CoCu3Al4 intermetallic [P4/mmm], (1 1 0) facet, 4.1 Å thick / r2SCAN / γ_surf: 1.38 J/m²
ZrSeTe, freestanding sheet / HSE06 (remark: doubtful) / VBM depth below vacuum: 5.19 eV
Sc4AsTe4 [I4/m] / r2SCAN+SOC / volume per atom: 26.9 A^3/atom
lanthanum cobalt boride (LaCo4B4) [P42/n] / r2SCAN / volume per atom: 10.5 A^3/atom
GeO, sheet / HSE06 / VBM depth below vacuum: 6.27 eV
Y6Se2S3 [P-1], Se_{Y}^0 defect (next to 3 S and 3 Se), simulation box of 33 atoms / r2SCAN / density of electronic states g(E) within roughly 0.4 eV on either side of the Fermi level: 0.551 states/eV per atom
Zn2In3 intermetallic [P4/mbm], (1 0 0) facet, 10.8 Å thick / PBEsol / γ_surf: 0.62 J/m²
sodium palladium hydride (Na2PdH6) [Fm-3m], (1 1 1) facet, 12.5 Å thick / r2SCAN-L / conduction band minimum below the vacuum level: 2.52 eV
PtV2Te6, Sb substituting for Te (next to 1 Pt and 2 V) in a sheet, 1 in 18 / TM (remark: doubtful: it includes the strain energy of another functional's geometry) / ΔE_sub: 0.88 eV
yttrium aluminum oxide (Y4Al2O), film with its surfaces parallel to the (100) planes, thickness ≈ 11 Å, indices referred to the ordered cell, In substituted for the outermost Y / HSE06 / density of electronic states g(E) within roughly 0.2 eV on either side of the Fermi level: 0.377 states/eV per atom
24R-SiC, Pd_{Si} defect (site 6 of 8), dopant: Pd, 3.12% / r2SCAN / cell length a: 3.086 Å / lattice parameter c: 60.69 Å / average nearest-neighbor distance at the 4-coordinate dopant site: 2.069 Å / per-atom volume change ΔV/V0: 0.913 %
BaScSn intermetallic [P4/nmm], (1 0 0) facet, 12.4 Å thick / HSE06 / density of electronic states g(E) within roughly 0.2 eV on either side of the Fermi level: 0.915 states/eV per atom
In3B2PAs4 [Imm2], (100) surface, 5.7 Å film / HSE06 / computed Eg: 0.00 eV
MnAl6 intermetallic [Cmcm], Ni_{Mn} defect, substituted fraction x = 1/4 / PBEsol / ΔE_sub: -0.04 eV
WRh2Cu intermetallic [I4/mmm] / r2SCAN / ΔEf: -0.16 eV atom⁻¹
Y8CP3Se3 [R-3m], C_{i}^0 defect, simulation box of 30 atoms / r2SCAN / greatest distance moved by any host atom: 0.664 Å